First-principles data

Calculations on Hf2SnGeO8 (I-4m2) with LDA (remark: doubtful: it includes the strain energy of another functional's geometry) yield a mixing energy relative to HfGeO4 and HfSnO4 in the I41/amd structure of 8.897 meV atom⁻¹.